First-principles data

Q: What does HSE06-D3(BJ)//r2SCAN+rVV10 give for the etch step (*N)3Si(NH2) + HF(g) → (*N)2SiF(NH2) + *NH (HF breaking the Si-N back bond) on a-Si$_{3}$N$_{4}$ surface at coverages of 4.3 nm⁻² for NH$_{2}$ and 4.3 nm⁻² for NH (initial coordination shell of the reacting Si: 4 N at 1.72, 1.75, 1.77 and 1.77 Å, scissile bond 1.77 Å, supercell area 1.16 nm²) (remark: one patch of a glass that a learned potential made; one site of one small amorphous model; the surface is metastable, as it has a lower form)?
A: The theoretical initial thin-slab band gap including surface states is 4.34 eV, the vacuum-aligned HOMO level of the starting slab is -5.17 eV and the LUMO level of the slab before the etch step (E$_{vac}$ = 0) is -0.83 eV.

Task: estimate the HSE06-D3(BJ)//r2SCAN+rVV10 result for the reaction ZrCl4 → ZrCl3* + Cl* (dissociative adsorption) on bare Si(100), with buckled dimers (p(2×2)) (1.18 nm² supercell) (remark: its k-points omit Γ, so the gap may be too wide; the saddle covers only a later part of the step).
Answer: theoretical thin-slab E$_{g}$ at the TS including surface states 0.97 eV